First-principles data

[PET-OMat-S+D3(BJ) (machine-learned potential)] ordered AlSb0.5As0.5 in P-4m2: ΔE_mix vs. F-43m AlSb and F-43m AlAs = 29.17 meV per atom